Computed values

HSE gives the O_{P} defect in LaNiP (space group P6_3/mmc, no. 194) (sublattice concentration 1/12) a near-Fermi-level density of states (DOS, window half-width ≈ 0.4 eV) of 0.268 states/eV per atom.